DFT results

Q: What does DFT (PBEsol) give for a (010)-oriented LiCs2Sb surface in Cmcm (thickness t = 17.5 Å)?
A: The ionization energy is 2.41 eV.

Q: What does PET-MAD-S 1.6 (machine-learned potential) give for a neutral scandium-site vacancy (V_Sc) (12-fold site) in Bi2RuSc6 in P-62m (27-atom simulation cell, with respect to the elemental phases)?
A: The formation energy is 1.92 eV.